Computed values

1. Ag2Sb2Se5S (Cm): PET-OMat-S (machine-learned potential) Hill shear modulus 9.97 GPa, E_VRH 26.79 GPa, highest Gamma-point phonon wavenumber of the calculated cell 267.2 cm-1, energy relative to the composition-weighted average of AgSbSe3 and AgSbS3 in their C2/m forms -0.014 meV per atom, ν_VRH 0.344, longitudinal wave speed cL in a polycrystal 2.822 km s⁻¹
2. Hf3Ti5N8 (R-3m): PET-OMat-S (machine-learned potential) Hill shear modulus 153.3 GPa, E_VRH 384.9 GPa, single-crystal elastic constant C11 457.9 GPa, single-crystal elastic constant C12 157.8 GPa, single-crystal elastic constant C13 172.0 GPa, single-crystal elastic constant C33 438.1 GPa
3. WMoS2Te2 (P2/m): rVV10 Hill shear modulus 30.07 GPa, E_VRH 74.52 GPa, ν_VRH 0.239
4. Sn4Si3Ge (P3m1): MACE-MPA-0 (machine-learned potential) Hill shear modulus 21.55 GPa, E_VRH 57.27 GPa, highest Gamma-point phonon wavenumber of the calculated cell 385.7 cm-1, energy relative to the composition-weighted average of SnGe and SnSi in their P63/mmc forms 3.384 meV per atom, ν_VRH 0.329, empirically predicted hardness HV 3.254 GPa
5. Zr3PdZn2 (P4/mmm): PET-OMat-S (machine-learned potential) Hill shear modulus 32.27 GPa, E_VRH 88.31 GPa, single-crystal elastic constant C11 133.9 GPa, single-crystal elastic constant C12 100.8 GPa, single-crystal elastic constant C13 101.6 GPa, single-crystal elastic constant C33 131.5 GPa
6. ZrTa5C6 (Cmmm): PET-MAD-S 1.6 (machine-learned potential) Hill shear modulus 147.9 GPa, E_VRH 369.9 GPa, ν_VRH 0.251, longitudinal wave speed cL in a polycrystal 5.856 km s⁻¹, transverse sound velocity vt of the polycrystalline aggregate 3.378 km s⁻¹, Debye temperature from elastic wave velocities 496.1 K
7. Heusler TiRu2Si: GGA-PBEsol Hill shear modulus 141.4 GPa, E_VRH 360.5 GPa, single-crystal elastic constant C11 489.9 GPa, single-crystal elastic constant C12 155.2 GPa, single-crystal elastic constant C44 126.2 GPa, ν_VRH 0.275
8. AlIn3O4 (Amm2): r²SCAN Hill shear modulus 29.30 GPa, E_VRH 80.08 GPa, energy relative to the composition-weighted average of InO and AlO in their I4/mmm forms -20.50 meV per atom, ν_VRH 0.367, longitudinal wave speed cL in a polycrystal 5.084 km s⁻¹, transverse sound velocity vt of the polycrystalline aggregate 2.333 km s⁻¹
9. LaAuIn3 (Fmm2): PET-OMAD-S (machine-learned potential) Hill shear modulus 17.02 GPa, E_VRH 46.83 GPa, ν_VRH 0.375, longitudinal wave speed cL in a polycrystal 3.072 km s⁻¹, transverse sound velocity vt of the polycrystalline aggregate 1.372 km s⁻¹, Debye temperature from elastic wave velocities 157.6 K
10. AuAg2Sn (I-4m2): MACE-MPA-0 (machine-learned potential) Hill shear modulus 12.47 GPa, E_VRH 35.42 GPa, single-crystal elastic constant C11 89.03 GPa, single-crystal elastic constant C12 60.74 GPa, single-crystal elastic constant C13 70.29 GPa, single-crystal elastic constant C33 87.50 GPa
11. In6Ga3BP4As6 (C2): MACE-MPA-0 (machine-learned potential) Hill shear modulus 26.59 GPa, E_VRH 69.78 GPa, highest Gamma-point phonon wavenumber of the calculated cell 410.6 cm-1, energy relative to the composition-weighted average of In3Ga2P2As3 and In3B2P2As3 in their Imm2 forms 7.405 meV per atom, ν_VRH 0.312, empirically predicted hardness HV 4.015 GPa
12. CaPt3Al2 (P6/mmm): SevenNet-0 (machine-learned potential) Hill shear modulus 40.49 GPa, E_VRH 110.6 GPa, single-crystal elastic constant C11 184.6 GPa, single-crystal elastic constant C12 102.7 GPa, single-crystal elastic constant C13 112.3 GPa, single-crystal elastic constant C33 216.0 GPa
13. Ti4Mo (P21/m): EAM (force field) (remark: doubtful: it relaxed to a cell whose proportions differ from the given one's by over 8%) Hill shear modulus 47.31 GPa, E_VRH 126.4 GPa, ν_VRH 0.336, longitudinal wave speed cL in a polycrystal 5.891 km s⁻¹, transverse sound velocity vt of the polycrystalline aggregate 2.927 km s⁻¹, Debye temperature from elastic wave velocities 378.2 K; vs measured: Ti0.8Mo0.2 (alloy, bcc (β), Im-3m): Debye temperature = 305 K (calorimetric, low-temperature specific heat)
14. TaNbC (P3m1): PET-OMAD-S (machine-learned potential) Hill shear modulus 89.11 GPa, E_VRH 234.2 GPa, single-crystal elastic constant C11 384.8 GPa, single-crystal elastic constant C12 109.5 GPa, single-crystal elastic constant C13 132.0 GPa, single-crystal elastic constant C33 372.9 GPa
15. Mg6NiO8 (Fm-3m): MACE-MPA-0+D3(BJ) (machine-learned potential) Hill shear modulus 88.07 GPa, E_VRH 218.9 GPa, single-crystal elastic constant C11 247.1 GPa, single-crystal elastic constant C12 89.16 GPa, single-crystal elastic constant C44 94.72 GPa, ν_VRH 0.243
16. PtPd3Bi8 (R-3): PET-OMAD-S (machine-learned potential) Hill shear modulus 18.40 GPa, E_VRH 51.29 GPa, single-crystal elastic constant C11 104.4 GPa, single-crystal elastic constant C12 69.05 GPa, single-crystal elastic constant C13 66.94 GPa, single-crystal elastic constant C33 106.3 GPa
17. CuAlF6 (R-3): SevenNet-l3i5 (machine-learned potential) Hill shear modulus 41.93 GPa, E_VRH 92.29 GPa, single-crystal elastic constant C11 78.56 GPa, single-crystal elastic constant C12 -10.17 GPa, single-crystal elastic constant C13 31.35 GPa, single-crystal elastic constant C33 124.1 GPa
18. Zn2Hg2S3Se (Pm): GGA-PBEsol Hill shear modulus 22.09 GPa, E_VRH 59.50 GPa, highest Gamma-point phonon wavenumber of the calculated cell 311.7 cm-1, ν_VRH 0.346, longitudinal wave speed cL in a polycrystal 3.818 km s⁻¹, transverse sound velocity vt of the polycrystalline aggregate 1.850 km s⁻¹
19. Hf5Mn4Ga (P4/mmm): MACE-MPA-0 (machine-learned potential) Hill shear modulus 63.90 GPa, E_VRH 164.3 GPa, single-crystal elastic constant C11 221.5 GPa, single-crystal elastic constant C12 67.03 GPa, single-crystal elastic constant C13 98.47 GPa, single-crystal elastic constant C33 180.7 GPa
20. LaRh2O6 (P-31m): MACE-MPA-0 (machine-learned potential) Hill shear modulus 44.56 GPa, E_VRH 120.2 GPa, single-crystal elastic constant C11 209.3 GPa, single-crystal elastic constant C12 106.7 GPa, single-crystal elastic constant C13 104.0 GPa, single-crystal elastic constant C33 160.3 GPa
21. NaNi2In2 (P-1): PET-OMat-S (machine-learned potential) Hill shear modulus 18.07 GPa, E_VRH 48.47 GPa, ν_VRH 0.341, longitudinal wave speed cL in a polycrystal 3.524 km s⁻¹, transverse sound velocity vt of the polycrystalline aggregate 1.729 km s⁻¹, Debye temperature from elastic wave velocities 211.8 K
22. Sr2La4Sn3O2 (I4/mmm): GGA-PBEsol Hill shear modulus 27.62 GPa, E_VRH 70.83 GPa, single-crystal elastic constant C11 98.81 GPa, single-crystal elastic constant C12 44.00 GPa, single-crystal elastic constant C13 28.99 GPa, single-crystal elastic constant C33 89.06 GPa
23. Sn2Si5C6Ge (R3m): PET-MAD-S 1.6 (machine-learned potential) Hill shear modulus 106.5 GPa, E_VRH 263.0 GPa, single-crystal elastic constant C11 312.3 GPa, single-crystal elastic constant C12 88.62 GPa, single-crystal elastic constant C13 77.17 GPa, single-crystal elastic constant C33 382.6 GPa
24. Pd5O8 (F-43m): MACE-MPA-0 (machine-learned potential) Hill shear modulus 18.83 GPa, E_VRH 53.42 GPa, single-crystal elastic constant C11 120.9 GPa, single-crystal elastic constant C12 102.9 GPa, single-crystal elastic constant C44 30.81 GPa, highest Gamma-point phonon wavenumber of the calculated cell 507.4 cm-1